Calculated properties

formula, symmetry, functional, enthalpy of formation [eV atom⁻¹]
ordered Cd0.2Zn0.8O, P2_1, DFT-r2SCAN, -1.54
SO, P1, r2SCAN+rVV10, -0.79
magnesium silicide (MgSi5), Cm, DFT-r2SCAN, 0.01
barium nickel oxide (Ba10Ni5O17), Immm, DFT-r2SCAN, -2.23
Ba2FeCoZn2As4, P-4m2, DFT-r2SCAN, -0.72
LiNdCu2O4, P42/mmc, DFT-r2SCAN, -1.87
CuIn2GeO6, Ibca, DFT-r2SCAN, -1.56
Cs2Ba3Bi4 intermetallic, Pnma, r2SCAN+rVV10, -0.92
scandium hafnium nitride (ScHf2N), P6_3/mmc, DFT-r2SCAN, -1.04
niobium nitride (Nb5N2), R-3m, DFT-r2SCAN, -0.71
Cs3RbGeSi3, P-43n, DFT-r2SCAN, -0.19
Th3Ni3Bi4 intermetallic, I-43d, HSEsol, -0.88
barium indium aluminum silicide (BaInAlSi), Pmn2_1, DFT-r2SCAN, -0.42
cobalt palladium zirconium oxide (CoPd2ZrO6), P-1, DFT-r2SCAN, -1.60
Ag4Se, P-3m1, r2SCAN+rVV10, 0.10
strontium zirconium oxide (Sr3ZrO5), P-1, DFT-r2SCAN, -3.27